| crystal | system | method | ECN of Hf | average bond length of Hf [Å] | ECN of Zr | average bond length of Zr [Å] | ECN of O | average bond length of O [Å] |
|---|---|---|---|---|---|---|---|---|
| polar orthorhombic (Pca21) Hf0.5Zr0.5O2 with Se on 6.25% of the anion sites | stress-free, one quasi-random Hf16Zr16O60Se4 cell | r²SCAN+rVV10 | 6.3 | 2.140 | 6.3 | 2.160 | 3.3 | 2.145 |